Computed values

According to HSE, tetragonal Mg₃AuZn₂ (#123) has a mean density of states in a window of roughly ±0.2 eV centred on EF of 0.236 states/eV per atom. According to HSE, a (10-10) film of MgNi₂In (~11 Å thick, indexed on the ordered crystal's axes, outermost In replaced by Al) has a mean density of states in a window of roughly ±0.2 eV centred on EF of 0.483 states/eV per atom. At the r²SCAN level, the (010) surface of LaYPd2In4 (Amm2) (6.8 Å film) shows a mean density of states in a window of roughly ±0.2 eV centred on EF of 0.666 states/eV per atom. At the HISS level, the (110) facet of tetragonal Sc₃NiZn₂ (#123) (9.1 Å thick) shows a mean density of states in a window of roughly ±0.2 eV centred on EF of 0.589 states/eV per atom. According to r²SCAN+SOC, cubic MgYPt₂ (#225) has a mean density of states in a window of roughly ±0.2 eV centred on EF of 0.488 states/eV per atom and a mean magnitude of the group velocity on the Fermi surface of 7.293 10⁵ m/s. According to r²SCAN+rVV10, tetragonal NiCu₄Al₅ (#123) has a mean density of states in a window of roughly ±0.2 eV centred on EF of 0.209 states/eV per atom. At the r²SCAN level, the (110) facet of tetragonal Ta₄CoAl (#124) (8.8 Å thick) shows a mean density of states in a window of roughly ±0.2 eV centred on EF of 1.096 states/eV per atom. At the GGA-PBEsol level, the (110) facet of cubic LiNi₂Si (#225) (3.9 Å thick) shows a mean density of states in a window of roughly ±0.2 eV centred on EF of 0.351 states/eV per atom. According to MS1, the (110) surface of BaSrPdAg (F-43m) (13.5 Å film) has a mean density of states in a window of roughly ±0.2 eV centred on EF of 0.630 states/eV per atom. At the r²SCAN level, the (311) facet of L12-ordered CrPt₃ (7.0 Å thick) shows a mean density of states in a window of roughly ±0.2 eV centred on EF of 1.065 states/eV per atom, a spin polarisation in the vicinity of the Fermi level of 38.34 % and a highest spin moment of any atom of 3.483 μ_B. At the GGA-PBEsol level, the (110) surface of Ba2CaFeO6 (Fm-3m) (11.5 Å film) shows a mean density of states in a window of roughly ±0.2 eV centred on EF of 0.438 states/eV per atom, a spin polarisation in the vicinity of the Fermi level of -87.85 % and a highest spin moment of any atom of 2.204 μ_B. At the HSE level, the (001) facet of cubic Nb₄InTe₄Se₄ (#216) (11.0 Å thick) shows a mean density of states in a window of roughly ±0.2 eV centred on EF of 0.362 states/eV per atom. According to SOGGA, a (100) film of YbCu₂Si₂ (t ≈ 8 Å, outermost Cu atoms replaced with Pt) has a mean density of states in a window of roughly ±0.2 eV centred on EF of 0.562 states/eV per atom. According to HSE12, the (100) facet of tetragonal CaLa₂O₂ (#139) (8.2 Å thick) (remark: doubtful) has a mean density of states in a window of roughly ±0.2 eV centred on EF of 0.461 states/eV per atom. At the GGA-PBEsol level, a (110) film of Fe₄IrAl₅ (t ≈ 8 Å, outermost Al atoms replaced with Ga) shows a mean density of states in a window of roughly ±0.2 eV centred on EF of 0.807 states/eV per atom, a spin polarisation in the vicinity of the Fermi level of -50.67 % and a highest spin moment of any atom of 2.088 μ_B. According to HISS, the (100) facet of tetragonal CaLa₂Pd₂ (#127) (11.9 Å thick) has a mean density of states in a window of roughly ±0.2 eV centred on EF of 0.798 states/eV per atom. According to N12, the (112̄0) facet of rhombohedral PtAg₂Cu₄ (#160) (5.4 Å thick) has a mean density of states in a window of roughly ±0.2 eV centred on EF of 0.371 states/eV per atom. At the mBEEF level, a (100) film of HfTi₂O (slab thickness of about 9 Å, surface indexed in the ordered cell) shows a mean density of states in a window of roughly ±0.2 eV centred on EF of 0.776 states/eV per atom. According to HSE, the (10-10) surface of Mg3PtAl3Ge2 (P-62m) (17.5 Å film) has a mean density of states in a window of roughly ±0.2 eV centred on EF of 0.198 states/eV per atom. According to HSE, rhombohedral Mn₂ZnC (#166) has a mean density of states in a window of roughly ±0.2 eV centred on EF of 0.259 states/eV per atom, a spin polarisation in the vicinity of the Fermi level of -12.42 % and a highest spin moment of any atom of 2.815 μ_B. According to HSE, the (101̄0) facet of hexagonal Sr₂Au₃Al₆ (#189) (6.9 Å thick) (remark: doubtful) has a mean density of states in a window of roughly ±0.2 eV centred on EF of 0.482 states/eV per atom. According to LDA, the (100) facet of tetragonal Sc₅In₂Al (#139) (8.9 Å thick) has a mean density of states in a window of roughly ±0.2 eV centred on EF of 1.461 states/eV per atom. According to r²SCAN+rVV10, orthorhombic Mg₂Rh (#63) has a mean density of states in a window of roughly ±0.2 eV centred on EF of 0.272 states/eV per atom. According to HISS, monoclinic Ag₂Al (#11) has a mean density of states in a window of roughly ±0.2 eV centred on EF of 0.201 states/eV per atom.